Simulation summary

transition-state theory on r2SCAN+rVV10 predicts that HfCl4 adsorbed on Co native oxide surface model: wurtzite CoO(0001), 5.7 OH/nm², all bridging (supercell area of 1.40 nm²) (remark: not checked against measurements; includes a rearrangement of the surface) has an Arrhenius activation energy of molecular desorption at 250 °C of 2.93 eV, a log10(ν<sub>des</sub> / s⁻¹) for desorption of the intact molecule at 250 °C of 17.1, a log10 k<sub>des</sub> (k<sub>des</sub> in s⁻¹) for desorption of the intact molecule at 150 °C of -17.9, a log10 k<sub>des</sub> (k<sub>des</sub> in s⁻¹) for desorption of the intact molecule at 250 °C of -11.2, a log10 k<sub>des</sub> (k<sub>des</sub> in s⁻¹) for desorption of the intact molecule at 350 °C of -6.6 and a log10 k<sub>des</sub> (k<sub>des</sub> in s⁻¹) for desorption of the intact molecule at 450 °C of -3.4.
transition-state theory on rev-vdW-DF2//r2SCAN+rVV10 gives (1-ethyl-1,4-cyclohexadiene)(ethylbenzene)ruthenium adsorbed on a full inhibitor layer of acetic acid (bound by AcOH + NH2* → C2H3O2* + NH3; 4.3 per nm²) on a-Si<sub>3</sub>N<sub>4</sub> surface bearing 4.3 NH<sub>2</sub> groups and 4.3 NH groups per nm² (surface cell area 1.16 nm², p = 10 Pa) (remark: not checked against measurements; crowded by its periodic images; one patch of a glass that a learned potential made; the slab has a lower form; with estimated vibrations) a log10 of the equilibrium site occupancy (fraction of sites) by the intact molecule at 250 °C, neglecting reactions of -8.0.
r2SCAN+rVV10 gives (cyclopentadienyl)tris(dimethylamido)hafnium adsorbed on a full inhibitor layer of benzenethiol (bound by PhSH → C6H5* + S* + ½ H2; 2.0 per nm²) on bare W(110) (1.48 nm² cell) a shortest distance from the molecule's H to an inhibitor's S of 2.77 angstrom, a h(Hf) of the precursor above the uppermost heavy atom of the unperturbed layer of 3.6 angstrom and a net QTAIM (Bader) charge of the adsorbed species of -0.01 e.
DD-PBE0 predicts that missing oxygen atom in amorphous In-Ga-Zn oxide with In, Ga and Zn in the atomic ratio 3:1:2 (E<sub>F</sub> at CBM, ½O<sub>2</sub> as reference state, 168-atom structure no. 3) (remark: a learned potential made the glass; not checked against measurements; corrected for the glass's own relaxation) has a formation energy of the most stable site plus percolation barrier for migration, charge +2 of 3.98 eV.
DFT (LDA) gives La–Ti co-doped polar o-phase Hf<sub>0.5</sub>Zr<sub>0.5</sub>O<sub>2</sub> (Pca2_1) with La on 6.25% and Ti on 3.12% of cation sites, compensated by vacancies on 1.56% of O sites (zero stress, one Zr<sub>15</sub>Hf<sub>14</sub>La<sub>2</sub>TiO<sub>63</sub> special quasirandom structure (SQS)) an average low-frequency dielectric constant at constant strain of 24.9, a clamped static relative permittivity along a (long axis) of 21.8, a static dielectric tensor component ε<sub>22</sub> at constant strain of 26.4 and a polar-axis (c) static dielectric constant, strain-clamped of 26.7.
LAK on r2SCAN geometries gives an O atom (bonded to 2 In and 2 Ga; 3.90 Å from the defect) at interstitial H (charge +1; as a hydroxyl; nearest metals In at 2.4 Å, Ga at 2.5 Å, In at 2.6 Å, Ga at 3.0 Å and Ga at 3.4 Å) in a-InGaO (In:Ga = 1:5) (remark: such values missed their lab check; a learned potential made the glass) a NQCC C_Q for ¹⁷O of 2.61 MHz.
CCSD(T)//PBE0-D3(BJ) gives the gas-phase reaction TeF2 → TeF + F (remark: spin-orbit coupling is treated only roughly) a bond dissociation enthalpy (BDE) at 298 K of 352.2 kJ mol⁻¹.
r2SCAN-D4/SMD//B3LYP-D4 gives the scission of the Si–O bond in the borosilicate glass model cluster SiF<sub>3</sub>-OB(OH)<sub>2</sub> by aqueous HF<sub>2</sub>⁻ (plus 3 explicit H2O, etchant conc. 1 M, proceeding associatively) (remark: this method missed its lab check) a reactant-complex free energy at 25 °C, referenced to the free reactants of 8.4 kJ mol⁻¹, a ΔG(INT1, adduct) at 25 °C relative to separated reactants of -36.3 kJ mol⁻¹, a free energy of the second transition state (Si–O bond formation and hydrogen transfer) with respect to the isolated reactants at 25 °C of -14.0 kJ mol⁻¹, a relative Gibbs energy of the adduct INT2 (25 °C, separated reactants as zero) of -33.3 kJ mol⁻¹, a ΔG(separated reactants → TS3) at 25 °C with 2 H transfers in TS3 of -33.3 kJ mol⁻¹ and a free energy of adduct intermediate IM3 with respect to the isolated reactants at 25 °C of -29.9 kJ mol⁻¹.